Compound	System	Theory	Remark	net number of Rh atoms deposited per unit area per cycle at 400 °C [atoms/nm²]
two-step thermal ALD of Rh on Rh(111), with a [RhCl(PF3)2]2 dose followed by a NH3 dose	doses: 10 Pa for 2 s then 100 Pa for 10 s, with 5 s purges	a mean-field microkinetic model on rev-vdW-DF2 (worse than guessing on published processes)	this model missed its lab check; depends on steps whose barriers are unknown; unlimited, CVD-like growth from an endless supply of gas, with solid Rh2P favoured; not yet steady	2.9